reaction Zr(CH3)CpCl2* + H* → ZrCpCl2* + CH4* on Al-terminated D023-ZrAl3(110) | RPBE//rev-vdW-DF2 | reaction barrier referenced to the separately adsorbed reactants: 0.75 eV
reaction Rh(C2H4)2(acac)* + H* → Rh(C2H4)2* + Hacac* on Rh(111) precovered with 10.2 H per nm², 1.57 nm² cell, Hacac: acetylacetone (enol), acac: acetylacetonate | rev-vdW-DF2 (remark: this method missed its lab check on clean surfaces' barriers; only an estimate, as no saddle converged) | reaction barrier referenced to the separately adsorbed reactants: 1.10 eV
reaction Ir(cod)(Cp)* + O* → Ir(cyclo[CCH2CH2CHCHCH2CH2CH])(Cp)* + OH* on Ir(211) precovered with 7.7 O per nm², 1.82 nm² cell, cod: 1,5-cyclooctadiene | optB88-vdW//rev-vdW-DF2 (remark: the same calculation in rev-vdW-DF2 missed its lab check on clean surfaces' barriers) | reaction barrier referenced to the separately adsorbed reactants: 1.00 eV
Mo(111) surface reaction step Al(CH₃)₂(s) + MoO₂I₂(s) → Al(CH₃)₂I(s) + MoO₂I(s), with (s) denoting an adsorbed surface species | r2SCAN+rVV10//rev-vdW-DF2 (remark: the same calculation in rev-vdW-DF2 missed its lab check; a bond is so stretched that an adsorbate may be little more than its pieces; the barrier may be far too high, as the path may not begin at the reactant's lowest pose; the path's real top is probably higher; only an estimate, as no saddle converged) | reaction barrier referenced to the separately adsorbed reactants: 1.65 eV